DFT results

crystal	symmetry	theory	volume per atom [Å³ per atom]
SrAlSn	P-6m2, #187	PET-OMat-S (machine-learned potential)	30